First-principles data

According to MACE-MPA-0 (machine-learned potential), Pb2Zn2SSe3 (Cm) has a V/N of 24 Å3/atom. At the SevenNet-0 (machine-learned potential) level, Ag6SeO6 (R-3) (remark: doubtful: it relaxed to a cell whose proportions differ from the given one's by over 8%) shows a V/N of 15 Å3/atom.